Computed values

* the gas-phase ion-pair formation e⁻ + AuH → Au⁺ + H⁻ + e⁻: B2GP-PLYP-D3(BJ)//ωB97X-D3(BJ) (remark: not checked against measurements) 0 K thermochemical threshold energy 11.68 eV
* gas-phase dissociative ionization e⁻ + YCl3(SMe2) → YCl2(SMe2) + Cl⁺ + 2 e⁻: B2GP-PLYP-D3(BJ)//ωB97X-D3(BJ) (remark: not checked against measurements) 0 K thermochemical threshold energy 18.65 eV
* electron-impact fragmentation of SOCl gas into the cation SO⁺ and the atomic anion Cl⁻: r2SCAN-D4//ωB97X-D3(BJ) (remark: not checked against measurements) 0 K thermochemical threshold energy 9.46 eV
* gas-phase DEA reaction SiHFBr2 + e⁻ → SiFBr2 + H⁻: CCSD(T)//ωB97X-D3(BJ) (remark: not checked against measurements) 0 K thermochemical threshold energy 3.20 eV
* ZrCl3(OH2)⁺ + Cl + 2e⁻ channel in electron ionization of gaseous ZrCl4(OH2): ωB97M-V//ωB97X-D3(BJ) (remark: not checked against measurements) 0 K thermochemical threshold energy 11.17 eV
* gas-phase dissociative electron attachment e⁻ + InMe(AsH3) → InMe⁻ + AsH3: B2GP-PLYP-D3(BJ)//ωB97X-D3(BJ) (remark: not checked against measurements) 0 K thermochemical threshold energy 0.07 eV
* gas-phase DEA reaction AsI3 + e⁻ → AsI2⁻ + I: PBE0-D3(BJ)//ωB97X-D3(BJ) (remark: not checked against measurements; a ground state's spin is unsure) 0 K thermochemical threshold energy -0.07 eV
* GeI3⁺ + I + 2e⁻ channel in electron ionization of gaseous GeI4: PBE0-D3(BJ)//ωB97X-D3(BJ) (remark: not checked against measurements) 0 K thermochemical threshold energy 9.91 eV
* electron-impact fragmentation of TaF4(OH) gas into the cation TaF3(OH)⁺ and the atomic anion F⁻: r2SCAN-D4//ωB97X-D3(BJ) (remark: not checked against measurements) 0 K thermochemical threshold energy 9.75 eV
* C2H5 + Cl⁺ + 2e⁻ channel in the electron ionization of gas-phase C2H5Cl, parent molecule: chloroethane: B2GP-PLYP-D3(BJ)//ωB97X-D3(BJ) (remark: this method's mean absolute error is over its lab check's limit) 0 K thermochemical threshold energy 16.37 eV
* MnCl2⁺ + O + 2e⁻ channel in electron ionization of gaseous MnOCl2: PBE0-D3(BJ)//ωB97X-D3(BJ) (remark: not checked against measurements) 0 K thermochemical threshold energy 12.88 eV
* electron-impact fragmentation of MoSF4 gas into the cation MoF4⁺ and the atomic anion S⁻: CCSD(T)//ωB97X-D3(BJ) (remark: not checked against measurements; some of this molecule's thresholds have a large triples correction) 0 K thermochemical threshold energy 11.37 eV
* gas-phase dissociative ionization e⁻ + Mo(NtBu)2(NH2)2 → Mo(NtBu)2(NH2)⁺ + NH2 + 2 e⁻: B2GP-PLYP-D3(BJ)//ωB97X-D3(BJ) (remark: not checked against measurements) 0 K thermochemical threshold energy 10.01 eV
* gas-phase dissociative electron attachment e⁻ + GeMeI → GeI⁻ + CH3: CCSD(T)//ωB97X-D3(BJ) (remark: not checked against measurements) 0 K thermochemical threshold energy 1.09 eV
* the gas-phase dissociative electron attachment e⁻ + W(OH)4 → W(OH)3 + OH⁻: CCSD(T)//ωB97X-D3(BJ) (remark: not checked against measurements; a ground state's spin is unsure) 0 K thermochemical threshold energy 2.64 eV
* gas-phase DEA reaction POBr2 + e⁻ → PBr2 + O⁻: PBE0-D3(BJ)//ωB97X-D3(BJ) (remark: not checked against measurements) 0 K thermochemical threshold energy 3.41 eV
* the gas-phase dissociative electron attachment e⁻ + SiH3I → SiH3⁻ + I: r2SCAN-D4//ωB97X-D3(BJ) (remark: not checked against measurements) 0 K thermochemical threshold energy 1.76 eV
* dissociative electron attachment to gas-phase MgCl yielding Cl⁻ and Mg: PBE0-D3(BJ)//ωB97X-D3(BJ) (remark: not checked against measurements) 0 K thermochemical threshold energy -0.22 eV
* gas-phase dissociative electron attachment e⁻ + RuCpEt → RuEt⁻ + Cp: r2SCAN-D4//ωB97X-D3(BJ) (remark: not checked against measurements) 0 K thermochemical threshold energy 3.38 eV
* the gas-phase ion-pair formation e⁻ + RuEt → Ru⁻ + C2H5⁺ + e⁻: r2SCAN-D4//ωB97X-D3(BJ) (remark: not checked against measurements; a species has a lower, rearranged form; an atom's spin-orbit lowering may be too small) 0 K thermochemical threshold energy 9.54 eV
* gas-phase dissociative ionization e⁻ + ZnMe(OSiH3) → Zn(OSiH3)⁺ + CH3 + 2 e⁻: PBE0-D3(BJ)//ωB97X-D3(BJ) (remark: not checked against measurements) 0 K thermochemical threshold energy 11.95 eV
* dissociative electron ionisation of an isolated RuO(OH) molecule into RuO⁺, neutral OH and 2 outgoing electrons: B2GP-PLYP-D3(BJ)//ωB97X-D3(BJ) (remark: not checked against measurements; a ground state's spin is unsure) 0 K thermochemical threshold energy 12.28 eV
* the gas-phase dissociative ionization e⁻ + AlBr3(thf) → AlBr2(thf) + Br⁺ + 2 e⁻, thf: tetrahydrofuran: PBE0-D3(BJ)//ωB97X-D3(BJ) (remark: not checked against measurements) 0 K thermochemical threshold energy 16.23 eV
* the gas-phase ion-pair formation e⁻ + BaMe2 → BaMe⁺ + CH3⁻ + e⁻: B2GP-PLYP-D3(BJ)//ωB97X-D3(BJ) (remark: not checked against measurements) 0 K thermochemical threshold energy 6.63 eV
* gas-phase dissociative electron attachment e⁻ + MoO2Cl2(OMe2) → MoOCl2(OMe2)⁻ (as loosely held pieces) + O: B2GP-PLYP-D3(BJ)//ωB97X-D3(BJ) (remark: not checked against measurements) 0 K thermochemical threshold energy 4.66 eV
* gas-phase OH⁺ formation via e⁻ + MoCl2(OH) → MoCl2 + OH⁺ + 2e⁻: PBE0-D3(BJ)//ωB97X-D3(BJ) (remark: not checked against measurements) 0 K thermochemical threshold energy 17.14 eV
* gas-phase DEA reaction GaHCl2 + e⁻ → GaHCl + Cl⁻: PBE0-D3(BJ)//ωB97X-D3(BJ) (remark: not checked against measurements) 0 K thermochemical threshold energy 0.75 eV
* the gas-phase ion-pair formation e⁻ + TaCl4(NHMe) → TaCl3(NHMe)⁺ + Cl⁻ + e⁻: PBE0-D3(BJ)//ωB97X-D3(BJ) (remark: not checked against measurements) 0 K thermochemical threshold energy 6.84 eV
* gas-phase dissociative ionization e⁻ + Y(tBu)Cl2 → Y(tBu)Cl + Cl⁺ + 2 e⁻: PBE0-D3(BJ)//ωB97X-D3(BJ) (remark: not checked against measurements) 0 K thermochemical threshold energy 18.28 eV
* the gas-phase ion-pair formation e⁻ + Mg(vinyl)Cl → Mg(vinyl)⁺ + Cl⁻ + e⁻: ωB97M-V//ωB97X-D3(BJ) (remark: not checked against measurements) 0 K thermochemical threshold energy 7.98 eV
* formation of the NbO(NH2)⁺/NH2⁻ ion pair in electron collisions with free NbO(NH2)2 molecules: B2GP-PLYP-D3(BJ)//ωB97X-D3(BJ) (remark: not checked against measurements) 0 K thermochemical threshold energy 10.65 eV
* the gas-phase dissociative ionization e⁻ + HfF3(NH3) → HfF2(NH3) + F⁺ + 2 e⁻: CCSD(T)//ωB97X-D3(BJ) (remark: not checked against measurements; the spin-orbit correction may lower a closed shell slightly too much) 0 K thermochemical threshold energy 23.91 eV